Computed values

Compound	Symmetry	Case	Functional	Remark	Work function [eV]
AgIn8(100) slab	#139	14.7 Å film	LDA	-	4.16
CaPtAuAl2	P4/nmm	(100) surface, 6.4 Å film	HSE06	doubtful	3.93